According to r²SCAN, a neutral Cu vacancy (5-fold site) in MgLa2Cu3Zn4 in P-4m2 (30-atom cell, from the pure elements) has a defect formation enthalpy ΔHf of 0.63 eV.
At the WC level, a (010)-oriented Mg3SeTe2 surface in Cc (6.7 Å film) (remark: doubtful: it includes the strain energy of another functional's geometry) shows a surface energy σ of 0.49 J m-2.
At the OFR2 level, a (100)-oriented Ni2MgCa2 surface in Immm (10.3 Å film) shows a calculated energy band gap of 0.00 eV.
According to N12, Ni6Zr3Hf in Cm has a calculated energy band gap of 0.00 eV.
According to LDA, a Hf_{Au} center in face-centered cubic Au (1 in 27) has a near-Fermi-level density of states (DOS, window half-width ≈ 0.4 eV) of 0.370 states/eV per atom.
According to LDA, a neutral Si-on-Ni antisite in Hf2NiSi3 in Fmmm (36-atom cell) has a near-Fermi-level density of states (DOS, window half-width ≈ 0.4 eV) of 0.331 states/eV per atom.
At the HSE06 level, a (110)-oriented NiRuY2 surface in P4/mmm (4.7 Å film) (remark: doubtful: it includes the strain energy of another functional's geometry) shows a surface energy σ of 1.37 J m-2.
According to HSE06, a Pt_{Bi} center in eulytite (Bi4Si3O12) (1 in 8) has a substitution energy of 4.27 eV.